DFT results

A surface Mo atom (bonded to 2 O and 10 Mo, and to Cl of the adsorbate; 1.1 Å below the adsorbate-free surface's top heavy atom) beside reacted HCl (split into Cl (on Mo) and H (on Mo)) on 0.5 ML O(3-fold hollow)/Mo(110)-(2×1) (θ = 0.89 nm⁻²) was studied in r²SCAN on r²SCAN+rVV10 geometries (remark: other products may be lower), where its ground-state Bader charge of Mo equals 0.74 e and its net Bader charge of the core-ionized molybdenum atom, core-hole charge included equals 0.28 e.